Computed values

formula, method, spacing [Å]
TiN(001) on HfSiO4(101) (zircon structure), r2SCAN+rVV10, 2.09
Os(0001) on TiO2(101) (rutile structure), r2SCAN+rVV10, 1.79
LiTaO₃(101̄0)/Cu₃Au(111) interface, r2SCAN+rVV10, 1.94
Os(0001) on Ga2O3(010) (β-gallia structure), r2SCAN+rVV10, 1.82
MgWO₄(010)/Zn(0001) interface, r2SCAN+rVV10, 2.69
LiCl(110)/Os(0001) interface, r2SCAN+rVV10, 2.60
Ru(0001) on LiGaO2(100) (β-NaFeO2 structure), r2SCAN+rVV10, 2.02
W(110) on MgO(001) (rock salt structure), r2SCAN+rVV10, 2.53
LaOBr(001)/Cr(110) interface, r2SCAN+rVV10, 2.30
WO₃(1̄01)/Ni(001) interface, r2SCAN+rVV10, 1.46
baddeleyite-type ZrO₂(111)/Ag(001) interface, r2SCAN+rVV10, 2.04
polar orthorhombic hafnia-type HfO₂(110)/TiAl(101) interface, r2SCAN+rVV10, 1.13